{"formula": "CaPdGa6", "sg": "P4/mmm", "xc": "r2SCAN", "spectral position of the reflectivity minimum [nm]": 720, "dip reflectivity R_dip [%]": 56}
{"formula": "SrRhGa₄", "sg": "Pmma", "xc": "r2SCAN", "atomic volume [Å3/atom]": 19.4}